Simulation summary

monoclinic ZrO<sub>2</sub>, complex formed by carbon at the oxygen position and yttrium at the zirconium position (C<sub>O</sub>–Y<sub>Zr</sub>), C1-symmetric defect at the 3-fold O site, q = +2
functional: HSE06 at r2SCAN's lattice
⟨d(C–O)⟩ over 2 O neighbors of the defect C: 1.379 Å